Computed values

formula; case; functional; remark; result
two-atom system of uncharged Ne and Au in free space; lowest electronic state found, relative to the separate atoms; scalar-relativistic ωB97M-V; not checked against measurements; "interaction energy (2 Å apart) 1.371 eV; interaction energy (2.2 Å apart) 0.658 eV; interaction energy (2.4 Å apart) 0.312 eV; interaction energy (2.6 Å apart) 0.142 eV; interaction energy (2.8 Å apart) 0.058 eV"
an isolated pair of neutral Ne and Cs atoms; lowest electronic state found, relative to the separate atoms; scalar-relativistic LDA; not checked against measurements; "interaction energy (2 Å apart) 2.322 eV; interaction energy (2.2 Å apart) 1.019 eV; interaction energy (2.4 Å apart) 0.413 eV; interaction energy (2.6 Å apart) 0.147 eV; interaction energy (2.8 Å apart) 0.037 eV; interaction energy (3 Å apart) -0.005 eV"
an isolated pair of neutral Lu and Au atoms; lowest electronic state found, relative to the separate atoms; scalar-relativistic MP2; not checked against measurements; "interaction energy (1.4 Å apart) 43.53 eV; interaction energy (1.5 Å apart) 26.93 eV; interaction energy (1.6 Å apart) 15.95 eV; interaction energy (1.8 Å apart) 4.055 eV; interaction energy (2 Å apart) -1.096 eV; interaction energy (2.2 Å apart) -3.261 eV"
an isolated pair of neutral Cu and Sn atoms; lowest electronic state found, relative to the separate atoms; scalar-relativistic PBE0; not checked against measurements; "interaction energy (1.3 Å apart) 38.93 eV; interaction energy (1.4 Å apart) 24.31 eV; interaction energy (1.5 Å apart) 15.04 eV; interaction energy (1.6 Å apart) 9.074 eV; interaction energy (1.8 Å apart) 2.338 eV; interaction energy (2 Å apart) -0.512 eV"
two-atom system of uncharged Mg and Sc in free space; lowest electronic state found, relative to the separate atoms; scalar-relativistic LDA; not checked against measurements; interaction energy (2.8 Å apart) -0.340 eV
two-atom system of uncharged Ti and Rh in free space; lowest electronic state found, relative to the separate atoms; scalar-relativistic ωB97M-V; not checked against measurements; "interaction energy (0.25 Å apart) 10177.3 eV; interaction energy (0.3 Å apart) 6737.4 eV; interaction energy (0.35 Å apart) 4509.4 eV; interaction energy (0.4 Å apart) 3147.2 eV; interaction energy (0.45 Å apart) 2264.8 eV; interaction energy (0.5 Å apart) 1667.5 eV"
two-atom system of uncharged B and Kr in free space; lowest electronic state found, relative to the separate atoms; scalar-relativistic PBE0; not checked against measurements; "interaction energy (0.4 Å apart) 787.4 eV; interaction energy (0.45 Å apart) 571.8 eV; interaction energy (0.5 Å apart) 424.6 eV; interaction energy (0.6 Å apart) 250.5 eV; interaction energy (0.7 Å apart) 158.9 eV; interaction energy (0.8 Å apart) 104.4 eV"
two-atom system of uncharged H and Ba in free space; lowest electronic state found, relative to the separate atoms; scalar-relativistic CCSD(T); not checked against measurements; "interaction energy (0.9 Å apart) 24.39 eV; interaction energy (1 Å apart) 15.91 eV; interaction energy (1.1 Å apart) 10.38 eV; interaction energy (1.2 Å apart) 6.657 eV; interaction energy (1.3 Å apart) 4.078 eV; interaction energy (1.4 Å apart) 2.240 eV"